Computed values

According to DFT (PBEsol), IrRhCoCu (P3m1, trigonal) has a C12 of 179.9 GPa, a C13 of 145.0 GPa, a C33 of 422.5 GPa, a C44 of 73.42 GPa, a maximum site-projected spin moment of 1.847 Bohr magnetons and a polycrystalline Poisson's ratio ν (Hill average) of 0.310.
At the DFT (PBEsol) level, the (001) surface of Sr4IrPd (C2/c) (12.8 Å film) shows a work function of 2.51 eV.
According to hybrid DFT (HSE06), the (010) surface of Ti2VSi3 (Amm2) (7.5 Å film) has a work function of 4.42 eV.
At the SevenNet-l3i5 (machine-learned potential) level, the (110) face of Mn5Fe2Ni3 (P4/mmm, tetragonal) (thickness t = 6.0 Å) shows a γ_surf of 1.55 J m-2.
At the hybrid DFT (HSE06) level, a molybdenum-on-cadmium substitution in CdCN2 (R-3m, rhombohedral) (1 in every 8 substituted) (remark: doubtful: it includes the strain energy of another functional's geometry) shows a substitution energy E_sub of 1.57 eV.
At the hybrid DFT (HSE06) level, a thin film exposing the (10-10) face of SrPt2CuSi2 (about 11 Å thick, orientation given in the ordered crystal's axes, with cobalt in place of the outermost platinum) (remark: doubtful) shows a work function of 4.29 eV.
At the OFR2 level, a neutral lanthanum interstitial in La2Ni4P3 (I-4m2, tetragonal) (36 atoms/cell) shows an electronic density of states near the Fermi level (within about 0.4 eV) of 0.392 states/eV per atom.
According to DFT (r2SCAN), a neutral molybdenum monovacancy (site 4 of 6) in ZrTaMo14 (Cmmm, orthorhombic) (32 atoms/cell) has an electronic density of states near the Fermi level (within about 0.4 eV) of 0.587 states/eV per atom.